tetragonal TmPtGa5 in #123, (112)-oriented surface | r2SCAN meta-GGA | surface energy σ 0.89 J/m²
monoclinic Mg16Hf7TcO32 in #12 | HSEsol | calculated density 5.36 g/cm^3 | E_compound − E_competing phases 99 meV atom⁻¹